Calculated properties

| Formula | Case | Method | Remark | Transition level above valence band of amorphous Al2SiO5 (-1/-2) [eV] | Transition level below conduction band of amorphous Al2SiO5 (-1/-2) [eV] | Transition level above valence band of GaN (-2/-3) [eV] | Transition level below conduction band of GaN (-2/-3) [eV] | Transition level above valence band of amorphous Al2SiO5 (-2/-3) [eV] | Transition level below conduction band of amorphous Al2SiO5 (-2/-3) [eV] |
|---|---|---|---|---|---|---|---|---|---|
| gallium vacancy near the interface of Al2SiO5 with the (0001) surface of GaN | GaN side of interface 1, the Ga-face (0001) of GaN facing Al2SiO5, 0.8 Å in, 3 N and 1 O neighbours | HSE06 | one site in one model; this method missed its lab check | 2.66 | 3.06 | 2.58 | 0.63 | 3.36 | 2.35 |